InGaZnO<sub>4</sub> (amorphous, low density, 4.75 g/cm³), In atom (bonded to 5 O; 3.83 Å from the defect) at an O vacancy holding two H (charge +2; as one H on metal and a hydroxyl; the missing O was bonded to 1 In and 3 Zn; nearest metals Zn at 1.9 Å, In at 1.9 Å, Zn at 2.0 Å, Zn at 3.1 Å and Zn at 3.2 Å) by DFT (r2SCAN) (remark: not checked against measurements; a learned potential made the glass; without the cell's charged background, about 0.2 eV higher per unit of positive charge; with the core hole its sign may differ) -> initial-state In 1s binding-energy shift (relative to its element's mean in the defect-free film) 0.23 eV, initial-state In 1s binding-energy shift (relative to the same atom without the defect) 0.07 eV